Simulation summary

| formula | symmetry | method | remark | computed electronic band gap [eV] | expt. |
|---|---|---|---|---|---|
| OsSbTe | P21/c | QSGW | - | 1.24 | - |
| GdCo2Ni2B | Cmmm, orthorhombic | r²SCAN | - | 0.00 | - |
| Sr16Y7Bi8SiO48 | P-1, triclinic | r2SCANh | - | 0.00 | - |
| Mg2GaCr3S8 | R-3m, rhombohedral | HSE06 | - | 2.38 | - |
| Cu2BeSiTe4 | I-42m | HSE06 | - | 0.81 | - |
| Ga2S3 | R-3m, rhombohedral | HSE06 | - | 1.04 | Ga2S3 (Cc): band gap 3.2 eV |
| TbGaSn2O7 | P21/c, monoclinic | r2SCAN+rVV10 | 4f levels left out | 2.66 | - |
| Sb4AsTe7 | P-3m1 | r2SCAN+D4 | - | 0.00 | - |